DFT results

the (11-21) Y2Sc2Zr2BeB11 surface (No. 187) was studied in r2SCAN, where its surface energy per unit area equals 2.64 J/m2.
the (01-15) TlPbZrTaO6 surface (No. 160) was studied in r2SCAN, where its surface energy per unit area equals 0.85 J/m2.
Within r2SCAN, the (001) surface of AgGeAsSe3 (Cc) (remark: may be polar) is found to have a surface energy per unit area of 0.21 J/m2.
the (0001) Ω-U2Mo surface was studied in LDA, where its surface energy per unit area equals 2.53 J/m2.
The (10-14) surface of AgVO3 (R3c) was studied in r²SCAN+rVV10, where its surface energy per unit area equals 0.66 J/m2.
the (201) Ag3In8Ga surface (No. 5) was studied in PBEsol, where its surface energy per unit area equals 0.68 J/m2.
Within r2SCAN, the (10-1) Nb5TcNi2B6 surface (No. 8) (without spin polarization) is found to have a surface energy per unit area of 3.00 J/m2.
Within r2SCAN, the (11-2) ZnAlP2N5 surface (No. 8) is found to have a surface energy per unit area of 1.72 J/m2.
the (21-31) Sc2BeSi3 surface (No. 191) was studied in r²SCAN+rVV10, where its surface energy per unit area equals 1.46 J/m2.
the (100) Hg2PoSe surface (No. 10) was studied in r²SCAN+rVV10, where its surface energy per unit area equals 0.24 J/m2.
the (110) Ta2WRu surface (No. 225) was studied in r2SCAN, where its surface energy per unit area equals 3.13 J/m2.
The (111) surface of GeTe4 (I-42d) was studied in r²SCAN+rVV10 (remark: may be polar), where its surface energy per unit area equals 0.36 J/m2.
Within r2SCAN, the (11-23) surface of Gd2Ir3Zn (R-3m) is found to have a surface energy per unit area of 1.68 J/m2.
Within r2SCAN, the (01-11) surface of InSnTaO6 (P321) is found to have a surface energy per unit area of 1.26 J/m2.
the (201) Sc2TcNi surface (No. 123) was studied in r2SCAN, where its surface energy per unit area equals 1.82 J/m2.
the (201) CsCuGeSe3 surface (No. 103) was studied in r2SCAN (remark: perhaps lowered by a distortion), where its surface energy per unit area equals 0.19 J/m2.
the (110) Ta2O3F3 surface (No. 199) was studied in r2SCAN, where its surface energy per unit area equals 0.98 J/m2.
the (11-22) GaGeP surface (No. 156) was studied in r2SCAN, where its surface energy per unit area equals 0.98 J/m2.
Within r2SCAN, the (001) Sc2GeS5 surface (No. 44) is found to have a surface energy per unit area of 0.29 J/m2.
Within r2SCAN, the (011) surface of Mg2C3 (Pnnm) is found to have a surface energy per unit area of 0.89 J/m2.
The (001) surface of MgHf3S6 (C2/m) was studied in r²SCAN+rVV10, where its surface energy per unit area equals 0.60 J/m2.
the (110) Cu2SiTe3 surface (No. 36) was studied in r2SCAN, where its surface energy per unit area equals 0.32 J/m2.
Within r²SCAN+rVV10, the (103) Th3Sn2S3 surface (No. 139) is found to have a surface energy per unit area of 1.11 J/m2.
Within r2SCAN, the (131) surface of Sc2MoB5 (Cmcm) is found to have a surface energy per unit area of 2.61 J/m2.
the (112) Po2Te3 surface (No. 12) was studied in r²SCAN+rVV10, where its surface energy per unit area equals 0.31 J/m2.
Within r2SCAN, the (10-12) Tc2Ru3C surface (No. 187) is found to have a surface energy per unit area of 3.16 J/m2.
the (310) LaZn10Al surface (No. 141) was studied in r2SCAN, where its surface energy per unit area equals 1.08 J/m2.
Within r²SCAN+rVV10, the (0001) KPt2S3 surface (No. 166) is found to have a surface energy per unit area of 0.29 J/m2.
Within r2SCAN, the (211) Pb2FeRuO6 surface (No. 107) is found to have a surface energy per unit area of 0.88 J/m2.
Within r2SCAN, the (01-12) Bi4CuGeIr7Te3Se8 surface (No. 146) (remark: may be polar) is found to have a surface energy per unit area of 0.91 J/m2.
Within r²SCAN+rVV10, the (221) BaPt3Zn2 surface (No. 65) is found to have a surface energy per unit area of 1.30 J/m2.
Within r2SCAN, the (001) NaSbP2S6 surface (No. 4) is found to have a surface energy per unit area of 0.16 J/m2.